First-principles data

1. monoclinic MnPtSi2 (manganese platinum silicide) (P21, No. 4): PBEsol mean Pt-site bond distance (CN = 13) 2.707 angstrom